Formula, Case, Theory, Remark, Result
am-InGaZnO4, metal atom (of those within 4 Å) whose 1s level changes most at an O vacancy (charge +2), HSE06 ΔSCF on r2SCAN geometries, not checked against measurements; a learned potential made the glass; some sites include a lasting rearrangement of the glass, dispersion (1 s.d.) of gallium 2p core-level shifts among the 11 such sites occupied by gallium 0.43 eV; dispersion (1 s.d.) of indium 3d core-level shifts among the 21 such sites occupied by indium 0.25 eV; dispersion (1 s.d.) of zinc 2p core-level shifts among the 32 such sites occupied by zinc 0.47 eV
a-In–Ga–Zn–O with cation ratio In:Ga:Zn = 1:2:1, nearest metal to an H on metal at an O vacancy holding one H (charge +1), r2SCAN ΔSCF, not checked against measurements; a learned potential made the glass; some sites include a lasting rearrangement of the glass, dispersion (1 s.d.) of gallium 2p core-level shifts among the 8 such sites occupied by gallium 0.16 eV
a-In–Ga–Zn–O with cation ratio In:Ga:Zn = 1:3:2, nearest metal to an H on metal at an O vacancy holding one H (charge -1; with two electrons trapped on metals), HSE06 ΔSCF on r2SCAN geometries, not checked against measurements; a learned potential made the glass; some sites may ionize in a larger cell; some sites include a lasting rearrangement of the glass; most sites are probably less stable than at charge +1, dispersion (1 s.d.) of gallium 2p core-level shifts among the 10 such sites occupied by gallium 0.23 eV
a-In–Ga–Zn–O with cation ratio In:Ga:Zn = 5:1:3, nearest metal to an H on metal at an O vacancy holding one H (charge +1), LAK ΔSCF on r2SCAN geometries, not checked against measurements; a learned potential made the glass, dispersion (1 s.d.) of gallium 2p core-level shifts among the 4 such sites occupied by gallium 0.26 eV
a-In–Ga–Zn–O with cation ratio In:Ga:Zn = 4:2:3, nearest metal to an H on metal at an O vacancy holding one H (charge +1), LAK ΔSCF on r2SCAN geometries, not checked against measurements; a learned potential made the glass; some sites include a lasting rearrangement of the glass, dispersion (1 s.d.) of gallium 2p core-level shifts among the 7 such sites occupied by gallium 0.13 eV; dispersion (1 s.d.) of zinc 2p core-level shifts among the 4 such sites occupied by zinc 0.10 eV